Calculated properties

According to r2SCAN meta-GGA, MgZnPb6S8 (P-1) (remark: doubtful: it includes the strain energy of another functional's geometry) has an excess enthalpy over a mechanical mixture of C2/m MgPb₃S₄ and C2/m ZnPb₃S₄ of 1.209 meV atom⁻¹.